Crystal & Symmetry & System & Functional & Remark & ²⁷Al Fermi contact coupling A_iso [MHz] & ²⁷Al anisotropic hyperfine constant b (A∥ = a + 2b) [MHz] \\
\hline
alpha-Al2O3 & R-3c & Ge on Al's site next to interstitial O, charge 0, spin 1/2, about C1 symmetry, nucleus: Al with 6 O at 1.82 to 2.13 Å, 1.85 Å from the atom with the most spin & HSE06 & this charge is never the stable one; the isotropic part lacks core polarization & -14.1 & 0.83 \\
wurtzite AlN & P63mc & Ge on Al's site next to a vacancy of N, charge -1, spin 1/2, about Cs symmetry, nucleus: Al with 4 N at 1.89 to 1.90 Å, 3.27 Å from the atom with the most spin, mean of 2 alike & r2SCAN on HSE06 geometries & this charge is never the stable one; the isotropic part lacks core polarization & 18.8 & 1.24 \\